Computed values

Task: estimate the r2SCAN molecular dynamics result for the recoil ejection of Si from the surface of amorphous SiO2 with 4.1 Si-CH3 per nm² (Si atom 5.60 Å below the topmost atom, with 4 Si-O bonds to the surface, 28.22 eV recoil along the outward surface normal, 1.45 nm² cell, 0 K, single trajectory) (remark: a learned potential made the glass).
Answer: normal translational energy En of Si at time 117.99 fs 1.27 eV and normal translational energy En of Si at time 135.99 fs 1.15 eV